Simulation summary

With r2SCAN+rVV10, we obtain for Fm-3m CaTe(100) on I-4 BAsO4(100) a work of interfacial separation of 0.316 J m⁻², a shortest interatomic distance across the interface of 2.50 Å and an interface dipole of 0.0417 eV. With r2SCAN+rVV10, we obtain for face-centered cubic Pd(100) grown on cubic NaCl(100) (remark: this method failed a lab check: work of separation) a work of interfacial separation of 0.667 J m⁻². With r2SCAN+rVV10, we obtain for cubic CaO(100) grown on orthorhombic RuGa2(001) a work of interfacial separation of 0.794 J m⁻², a shortest interatomic distance across the interface of 2.19 Å and an interface dipole of -2.31 eV. Calculations on Fm-3m MgO(100) on Fm-3m HfO2(111) with r2SCAN+rVV10 yield a work of interfacial separation of 1.11 J m⁻², a shortest interatomic distance across the interface of 2.01 Å and an interface dipole of -1.15 eV. With r2SCAN+rVV10, we obtain for rhombohedral Sb2Te3(0001) grown on rhombohedral KBrO3(11-20) a work of interfacial separation of 0.223 J m⁻², a shortest interatomic distance across the interface of 3.21 Å and an interface dipole of 0.0544 eV. Calculations on cubic CsF(100) grown on tetragonal BaO2(001) with r2SCAN+rVV10 yield a work of interfacial separation of 0.321 J m⁻², a shortest interatomic distance across the interface of 2.65 Å and an interface dipole of -0.649 eV. Calculations on cubic BaS(100) grown on rhombohedral Y6WO12(11-20) with r2SCAN+rVV10 yield a work of interfacial separation of 0.947 J m⁻², a shortest interatomic distance across the interface of 2.55 Å and an interface dipole of 0.907 eV. With r2SCAN+rVV10, we obtain for Fm-3m MgS(100) on Pbca ZnAs(001), fit 2 a work of interfacial separation of 0.496 J m⁻², a shortest interatomic distance across the interface of 2.50 Å and an interface dipole of -1.22 eV. With r2SCAN+rVV10, we obtain for cubic SrTiO3(100) grown on cubic ZnSe(100), fit 2 a work of interfacial separation of 1.13 J m⁻², a shortest interatomic distance across the interface of 1.92 Å and an interface dipole of -0.311 eV. With r2SCAN+rVV10, we obtain for face-centered cubic Au(110) grown on tetragonal AgInS2(110) (remark: this method failed a lab check: work of separation) a work of interfacial separation of 1.20 J m⁻². Calculations on cubic TiN(100) grown on tetragonal SrS2(001) with r2SCAN+rVV10 (remark: this method failed a lab check: work of separation) yield a work of interfacial separation of 1.83 J m⁻². Calculations on hexagonal Mg(0001) grown on bct In(101) with r2SCAN+rVV10 yield a work of interfacial separation of 1.15 J m⁻², a shortest interatomic distance across the interface of 2.92 Å and a junction contact potential of -0.0742 eV. With r2SCAN+rVV10, we obtain for Im-3m Mo(110) on P42/mnm ZnSb2O6(100) (remark: this method failed a lab check: work of separation) a work of interfacial separation of 3.99 J m⁻². Calculations on hexagonal Ti(0001) grown on rhombohedral InF3(0001) with r2SCAN+rVV10 (remark: this method failed a lab check: work of separation) yield a work of interfacial separation of 4.56 J m⁻². Calculations on cubic LiBr(100) grown on cubic CuCl(100) with r2SCAN+rVV10 yield a work of interfacial separation of 0.408 J m⁻², a shortest interatomic distance across the interface of 2.61 Å and an interface dipole of -0.157 eV. Calculations on cubic SrTiO3(100) grown on tetragonal In2S3(001) with r2SCAN+rVV10 yield a work of interfacial separation of 0.987 J m⁻², a shortest interatomic distance across the interface of 2.23 Å and an interface dipole of -3.34 eV.